{"formula": "PtAgSn6", "sg": "#148", "xc": "DFT-PBEsol", "volume [Å3/atom]": 24.5}
{"formula": "Sc3BiN", "sg": "#221", "xc": "LDA+SOC", "near-Fermi-level density of states (DOS, window half-width ≈ 0.2 eV) [states/eV per atom]": 0.859}
{"formula": "GaCoF6", "sg": "R-3", "case": "+1.5% uniaxial strain along [0001]", "xc": "CHGNet 0.3.0 (machine-learned potential)", "volume [Å3/atom]": 12.4}
{"formula": "In5GaP2As4", "sg": "P4mm", "xc": "HSE12s", "near-Fermi-level density of states (DOS, window half-width ≈ 0.4 eV) [states/eV per atom]": 0.397}
{"formula": "Sc2SnSb", "sg": "#63", "xc": "DFT-r2SCAN", "elastic Debye temperature θ_D [K]": 295.1}
{"formula": "Ag3POS3", "sg": "#8", "xc": "DFT-HSE06", "mass density [g/cc]": 4.628, "nearest-neighbor distance averaged over all atoms [Å]": 2.087, "a [Å]": 8.715, "lattice constant b [Å]": 7.622, "cell parameter along the c axis [Å]": 6.674, "lattice parameter β (conventional cell) [deg]": 130.9}
{"formula": "ordered GaTe0.5Se0.5", "sg": "#187", "xc": "r²SCAN+D3(BJ)", "electron band mass [m_0]": 0.17}
{"formula": "In2BiSe", "sg": "#123", "xc": "DFT-PBEsol", "near-Fermi-level density of states (DOS, window half-width ≈ 0.2 eV) [states/eV per atom]": 0.365, "mean carrier speed at the Fermi energy [10⁵ m/s]": 9.388}